First-principles data

A niobium–magnesium defect pair (Nb_{Hf}–Mg_{Hf}) in monoclinic HfO2 (charge 0, spin 1/2, about C1 symmetry, nucleus: Hf with 7 O at 2.03 to 2.23 Å, 2.17 Å from the atom with the most spin) was studied in PBEsol on HSE06 geometries (remark: this charge is never the stable one; the isotropic part lacks core polarization), where its ¹⁷⁷Hf Fermi contact hyperfine interaction equals -15.1 MHz and its ¹⁷⁷Hf dipolar HFC A_dip (A∥ = A_iso + 2A_dip) equals -0.51 MHz.